Compound & Symmetry & System & Functional & Remark & Result \\
\hline
nitrogen adatom on C$_6$H$_6$-precovered molybdenum (110) (1.7 × 10¹⁴ C$_6$H$_6$ per cm²) & - & in-plane cell area 1.75 nm² & RPBE//rev-vdW-DF2 & the same calculation in rev-vdW-DF2 missed its lab check on clean surfaces; the clean surface's cell may differ in width & change in adsorption energy from the clean surface (positive if weaker) 0.05 eV \\
migration of the Si atom from a deeper site toward the Al-terminated (110) surface of Al$_3$Ta & - & 1.4 silicon atoms per square nanometre, from its most stable site 2.15 to 5 Å down to its most stable site on the surface & rev-vdW-DF2 & not checked against measurements; metastable, as a structure with a displaced host atom lies over 1 eV lower; the saddle leads to a state with a displaced host atom; not the effective barrier, as the route passes a lower minimum that would trap the atom & energy of the saddle point relative to the starting site (without zero-point energy) 0.35 eV \\
amorphous Ga-Zn mixed oxide with a molar Ga-to-Zn ratio of 2:1 & - & Zn atom (with a share of the trapped electrons; neighbours O at 2.03, 2.06 and 2.44 Å; nearest metal Ga at 2.43 Å; 1.74 Å from the defect) at an O vacancy (charge 0; the missing O was bonded to 2 Ga and 1 Zn; nearest metals Ga at 1.7 Å, Zn at 1.7 Å, Ga at 2.4 Å, Ga at 3.2 Å and Ga at 3.5 Å) & HSE06 on r²SCAN geometries & such values missed their lab check; a learned potential made the glass; the sign means little, as η is near 1 & quadrupole coupling C_Q of ⁶⁷Zn -21.3 MHz; field-gradient asymmetry η 0.98 \\
single WSe$_2$ sheet & - & one impact of a neutral 25 eV Ar atom, 0° (normal) incidence, 1.12 Å from Se at the surface top and 1.16 Å from W 1.7 Å below the top, 0 K, depth below the topmost host atom, negative for positions above it & r²SCAN molecular dynamics & one trajectory, not a mean & kinetic energy of the slab (at 59.8 fs) 9.71 eV; kinetic energy of the slab (at 75 fs) 10.38 eV; kinetic energy of the slab (at 88.1 fs) 8.98 eV; kinetic energy of the slab (at 112.3 fs) 6.44 eV; kinetic energy of the slab (at 124.1 fs) 5.94 eV; kinetic energy of the slab (at 165.2 fs) 7.05 eV \\
cubic La2O3 & Ia-3 & Sn on La's site, on the 8a site with 6 O neighbours at a mean 2.45 Å & DD-RSH-CAM & - & distance from the Sn atom to its nearest neighbour, O (charge +1) 2.14 Å; displacement of the Sn atom from the lattice site (charge +1) 0.00 Å; distance from the Sn atom to its nearest neighbour, O (charge -1) 2.12 Å; displacement of the Sn atom from the lattice site (charge -1) 0.43 Å; distance from the Sn atom to its nearest neighbour, O (charge -3) 2.45 Å; displacement of the Sn atom from the lattice site (charge -3) 0.85 Å \\
monoclinic ZrO$_2$ & #14 & substitutional osmium on the zirconium site, charge 0, spin 1, about C1 symmetry, nucleus: Os with 6 O at 1.92 to 2.15 Å, part of the defect and with the most spin & HSE06 & transition-metal guests' couplings missed their lab check; much of the isotropic part may be the PAW potential's error; the PAW potential made test molecules' isotropic parts too large; the orbital term is left out, and may be large; the isotropic part lacks core polarization; in a test radical the isotropic part was over 25% off the all-electron value & principal ¹⁸⁹Os hyperfine value (smallest in size) -222 MHz; principal ¹⁸⁹Os hyperfine value (middle in size) -355 MHz; principal ¹⁸⁹Os hyperfine value (largest in size) -375 MHz \\
amorphous SiO2 with 4.1 OH per nm² & - & band of the Si-O stretch of OH bonded to Hf and Si (one mode per cell) at the reacting site before the step O-H* + O-HfBr3* → (O)2HfBr2* + HBr (earlier: HfBr4 binds at O-H and loses Br as HBr), 1.5 nm² cell & r²SCAN+rVV10 & one small patch, and a learned potential made the glass & mean length of the stretching bonds 1.676 Å; Cartesian force constant between the bond's two atoms (along the bond) 18.5 eV/Å²; share of the named motion in the band 75 % \\
vacuum-separated HfO$_2$ (011) slab containing 8 cation planes and constructed from the non-centrosymmetric orthorhombic structure (space group Pca2_1) & - & polar axis along c, 2 H$_2$O adsorbed on each surface per 37 Å² cell & one-shot HSE06 on r²SCAN+rVV10 orbitals and geometries & the same calculation in r2SCAN+rVV10 missed its lab check; includes the effect of the field from its faces' net charge; the bare film is only metastable & energy change from the bare film (per H2O taken up, negative if favorable) -1.563 eV \\
amorphous Ga-Zn mixed oxide with a molar Ga-to-Zn ratio of 1:5 & - & Zn atom (with a share of the trapped electrons; neighbours O at 1.94, 2.02 and 2.06 Å; nearest metal Zn at 2.38 Å; 2.4 Å from the defect) at interstitial H (charge -1; as a hydroxyl; nearest metals Zn at 2.3 Å, Zn at 2.3 Å, Zn at 2.4 Å, Zn at 2.4 Å and Zn at 2.5 Å) & HSE06 on r²SCAN geometries & such values missed their lab check; a learned potential made the glass; it may ionize in a larger cell; metals trap two of the electrons, and in HSE06 such forms are almost never as stable as charge +1; includes a lasting rearrangement of the glass & quadrupole coupling C_Q of ⁶⁷Zn -17.5 MHz; field-gradient asymmetry η 0.71 \\
clean RuAl(110) slab & - & C atom (bonded to 2 H, N and C) of intact adsorbed EtNH2, adsorbed at a surface density of 1.00 × 10¹⁴ per cm² & PBEsol ΔSCF on r²SCAN+rVV10 geometries & not checked against measurements & core-level C 1s binding-energy shift (relative to C bonded to 2 H, N and C in gaseous EtNH2, after adding the adsorbate-free surface's work function) -0.53 eV \\
hydroxylated w-ZnO(0001) with a bridging OH coverage of 5.6 nm⁻² & - & Zr atom (in C9H17N2Zr; bonded to 2 N and 5 C, and to 2 O of the surface) of the adsorbed product of the step O-H* + ZrCp(NMe2)3 → O-Zr(C5H5)(NMe2)2* + HNMe2, adsorbed at a surface density of 0.92 × 10¹⁴ per cm² & r²SCAN ΔSCF on r²SCAN+rVV10 geometries & not checked against measurements; the slab has an unscreened polarization field; the product may have lower forms; less sure for a transition metal in a compound & core-level Zr 3d5/2 binding-energy shift (relative to Zr bonded to 3 N and 5 C in gaseous ZrCp(NMe2)3) -1.60 eV; initial-state part of the Zr 3d5/2 shift (relative to Zr bonded to 3 N and 5 C in gaseous ZrCp(NMe2)3) -0.82 eV; final-state (screening) part of the Zr 3d5/2 shift (relative to Zr bonded to 3 N and 5 C in gaseous ZrCp(NMe2)3) -0.78 eV \\
reaction HI* → H* + I* on Al-terminated θ-CuAl2(001) precovered with 6.8 I per nm² & - & in-plane cell area 1.46 nm² & r²SCAN+rVV10//rev-vdW-DF2 & not checked against measurements; the surface itself rearranges & reaction energy (each species adsorbed separately) -0.35 eV \\
amorphous oxide with a metal composition of In:Ga:Zn = 1:3:2 & - & 11 non-hydroxyl O atoms (those within 4 Å of the defect) at interstitial H (charge -1; as a hydroxyl; nearest metals Zn at 2.4 Å, Zn at 2.4 Å, Zn at 2.4 Å, Ga at 2.6 Å and In at 2.7 Å) & r2SCAN & not checked against measurements; a learned potential made the glass; metals trap two of the electrons, and in HSE06 such forms are almost never as stable as charge +1; includes a lasting rearrangement of the glass; without the cell's charged background, about 0.2 eV higher per unit of positive charge & mean initial-state O 1s binding-energy shift (relative to the same atoms without the defect) -0.13 eV \\
luzonite Ga$_3$AlAs$_4$ & - & platinum interstitial, ordered alloy, under the most favorable growth conditions for the defect, Δμ_Pt = -1.24 eV relative to the elemental phase & r²SCAN with HSE06 band edges & a lower state may be missing; an unsure finite-size correction; not checked against measurements & formation energy with Fermi level at valence band top (charge +3) 3.64 eV \\
ZrC & #225 & tin interstitial & RPBE on r²SCAN geometries & not checked against measurements; it pushes an atom of C off its site & solution energy (against bulk Sn) 8.30 eV \\
amorphous oxide with a metal composition of In:Ga:Zn = 1:1:2 & - & Ga atom (bonded to 4 O; 3.55 Å from the defect) at an O vacancy (charge 0; the missing O was bonded to 1 Ga and 2 Zn; nearest metals Zn at 1.6 Å, Ga at 1.6 Å, Zn at 2.1 Å, Zn at 3.3 Å and Ga at 3.3 Å) & LAK on r²SCAN geometries & such values missed their lab check; a learned potential made the glass; includes a lasting rearrangement of the glass & quadrupole coupling C_Q of ⁷¹Ga -19.8 MHz \\
zinc-blende CdTe & F-43m & P on Te's site next to interstitial H, in its lowest form at each charge & HSE06 & not checked against measurements & relaxation volume (charge 0) -3.1 Å³; slope of the formation energy with tensile biaxial strain in the (001) plane (charge 0) 5 meV/%; slope of the formation energy with tensile strain under uniaxial stress along [110] (charge 0, minimum over orientations) -3 meV/%; slope of the formation energy with tensile strain under uniaxial stress along [110] (charge 0, maximum over orientations) 8 meV/% \\
vacuum-separated ZrO$_2$ (100) slab containing 6 cation planes and constructed from the non-centrosymmetric orthorhombic structure (space group Pca2_1) & - & polar axis ∥ c, uncapped, 1×2 cell, Zr-site Ca doping in the surface cation plane, 1 Ca and 1 O vacancy per 51 Å² & r²SCAN on r²SCAN+rVV10 geometries & the same calculation in r2SCAN+rVV10 missed its lab check; the doped film is only metastable; the doped film is only metastable with the dopants in the middle; includes a rearrangement of a face with the dopants in the middle & segregation energy from the film's middle (negative if favorable) -1.123 eV per Ca \\
dissociation of adsorbed SiH$_2$I$_2$ into SiHI$_2$* and H* on Si-terminated Mo$_5$Si$_3$(110) & - & - & harmonic transition-state theory on RPBE//rev-vdW-DF2 & it probably has a faster way to split; further bonds break past the saddle & log10 of the forward rate constant in s⁻¹ (200 °C) 4.9; log10 of the forward rate constant in s⁻¹ (300 °C) 6.4; log10 of the forward rate constant in s⁻¹ (400 °C) 7.4; log10 of the backward rate constant in s⁻¹ (300 °C, per site at unit coverages) -1.0; log10 of the reaction probability per collision from the gas (300 °C) -7.1 \\
NbAs & #109 & freestanding 2.95-nm-thick (001)-oriented thin film, 20 atomic layers thick, inequivalent surfaces, Nb-terminated top covered by an ordered nitrogen overlayer at 8.3 atoms nm⁻², T = 300 K, current ∥ the less conductive in-plane ⟨100⟩ axis & r2SCAN & not checked against measurements; for the clean film: magnetic here, unlike the bulk, perhaps spuriously & ratio to the clean film's ballistic conductance (along the same crystal direction) 1.11 \\
3C-SiC & #216 & defect pair of substitutional phosphorus on the silicon site and a vacancy on the carbon sublattice, 3C polytype, charge 0, spin 1/2, about Cs symmetry, nucleus: P with 3 C at 1.86 Å, part of the defect, 3.19 Å from the atom with the most spin & r²SCAN on HSE06 geometries & the isotropic part lacks core polarization & isotropic ³¹P hyperfine coupling a 20.0 MHz; axial ³¹P hyperfine coupling b (A∥ = a + 2b) 4.43 MHz \\
Si$_4$O$_5$N$_2$ (amorphous) & - & reaction Si-N + H2 → Si-H + H-N of one molecule with one Si-N bond, one representative 1.74 Å bond, attacked Si coordinated by 2 O and 2 N, leaving N by 3 Si at 115° and 126° to that bond & PBE0-D3(BJ) on r²SCAN+rVV10 geometries & the same calculation in r2SCAN+rVV10 missed its lab check on reaction energies; a learned potential made the glass & reaction energy (from the free gas and the empty glass, negative if favourable) 0.79 eV \\
amorphous oxide with a metal composition of In:Ga:Zn = 3:1:1 & - & O atom (bonded to 1 In, 1 Ga and 2 Zn; 3.27 Å from the defect) at an O vacancy with one H 2.2 Å away (charge -1; as H on metal; the missing O was bonded to 2 In and 1 Zn; the metals nearest to the vacant site are In at 1.6 Å, Zn at 1.7 Å, In at 2.4 Å, Ga at 3.3 Å and In at 3.5 Å) & r2SCAN & not checked against measurements; a learned potential made the glass; it may ionize in a larger cell; metals trap two of the electrons, and in HSE06 such forms are almost never as stable as charge +1; without the cell's charged background, about 0.2 eV higher per unit of positive charge; with the core hole its sign may differ & initial-state O 1s binding-energy shift (relative to its element's mean in the defect-free film) 0.21 eV; initial-state O 1s binding-energy shift (relative to the same atom without the defect) -0.26 eV \\
zinc-blende InP & - & substitutional nickel on the indium site, charge-state-specific ground-state geometry & HSE06 & - & lowest principal value of the elastic dipole (positive if it expands the crystal) (charge -1, Fermi level at the valence band top) -7.9 eV; middle principal value of the elastic dipole (positive if it expands the crystal) (charge -1, Fermi level at the valence band top) -7.9 eV; highest principal value of the elastic dipole (positive if it expands the crystal) (charge -1, Fermi level at the valence band top) -4.3 eV \\
amorphous In-Zn oxide (In:Zn = 1:1) & - & O atom (bonded to 2 In and 2 Zn at 2.03 to 2.21 Å), defect-free, quenched sample 7 & LAK on r²SCAN geometries & such values missed their lab check; a learned potential made the glass & quadrupole coupling C_Q of ¹⁷O -3.52 MHz \\
CuAu-I ordered InGaAs$_2$ & - & substitutional silver on the gallium site, atomically ordered alloy, global-minimum geometry for each charge state q & HSE06 & the spin is unsure; not checked against measurements & relaxation volume (charge 0) 4.7 Å³; slope of the formation energy with tensile biaxial strain in the (001) plane (charge 0) -129 meV/%; slope of the formation energy with tensile strain under uniaxial stress along [100] of the tetragonal cell (charge 0) -63 meV/% \\
N_O near the a-SiO$_2$/a-InGaZnO$_4$ interface (model 2) & - & a-InGaZnO$_4$ side of interface 2, d = 3.5 Å & HSE06 & one site in one model; a metastable level; the glass itself may hold the carrier; includes a wider rearrangement of the stack; this method missed its lab check & transition level above valence band of amorphous InGaZnO4 (+3/+2) 2.42 eV; transition level above valence band of amorphous InGaZnO4 (+1/0) 0.62 eV \\
ZrF$_4$ + SiH$_2$Cl$_2$ → ZrHF$_3$ + SiHCl$_2$F (gas-phase ligand exchange) & - & - & r²SCAN-D4//ωB97X-D3(BJ) & not checked against measurements & transition-state enthalpy at 298 K (relative to the separated reactants, singlet path, step 1 of 2) 62.8 kJ/mol \\
amorphous In-Ga mixed oxide with a molar In-to-Ga ratio of 1:5 & - & O atom (bonded to 2 In and 2 Ga at 1.96 to 2.31 Å), quenched structure 7, no defects & r²SCAN with semicore states & such values missed their lab check; a learned potential made the glass & quadrupole coupling C_Q of ¹⁷O 3.26 MHz \\
1T-HfS$_2$ & #164 & substitutional potassium on the hafnium site & DD-RSH-CAM & a lower state may be missing & transition level above valence band (-1/-3) 1.09 eV; transition level below conduction band (-1/-3) 0.98 eV \\
amorphous In-Zn mixed oxide with a molar In-to-Zn ratio of 2:1 & - & O atom (bonded to 4 In; 3.10 Å from the defect) at interstitial H (charge -1; as H on metal; nearest metals In at 1.8 Å, In at 2.1 Å, In at 2.4 Å, Zn at 3.0 Å and Zn at 3.1 Å) & r2SCAN & not checked against measurements; a learned potential made the glass; usually not the lowest form at this charge; without the cell's charged background, about 0.2 eV higher per unit of positive charge; with the core hole its sign may differ & initial-state O 1s binding-energy shift (relative to its element's mean in the defect-free film) -0.80 eV; initial-state O 1s binding-energy shift (relative to the same atom without the defect) 0.08 eV \\
aqueous-phase Si-N cleavage by HF + HCl in Si(NH$_2$)(OH)$_2$-N(SiH$_3$)$_2$ (SiN cluster model) & - & with 3 extra water molecules treated explicitly, 1 mol L⁻¹ preassembled etchant, via an associative pathway & ωB97M-V/SMD//B3LYP-D4 & this method missed its lab check; probably overstates the barrier, as another protonated group would leave first; ωB97M-V's Si-N barriers are far below those from measured etch rates & gas-phase electronic part of the Gibbs energy barrier at 25 °C 32.7 kJ/mol; continuum solvation part of the Gibbs energy barrier at 25 °C -5.1 kJ/mol; zero-point part of the Gibbs energy barrier at 25 °C -6.4 kJ/mol; thermal enthalpy part of the Gibbs energy barrier at 25 °C -1.7 kJ/mol; entropic (-TΔS) part of the Gibbs energy barrier at 25 °C 3.6 kJ/mol \\